Simulation summary

## Ag4WO4 [I4/mmm], (001) surface, 9.7 Å film
PBE results
remark: doubtful: it includes the strain energy of another functional's geometry
E_surf: 0.11 J/m²

## VCrO2Cl2 [Pmm2], free-standing 2D crystal, 3 layers
LDA+U results
cleavage energy: 0.19 J/m²

## BiSbTe3 [R3m]
MACE-MPA-0+D3(BJ) (machine-learned potential) results
V/N: 32.7 Å³/atom

## Cd3Se2Te [Cmc2_1]
r²SCAN results
calculated minimum direct band gap: 0.715 eV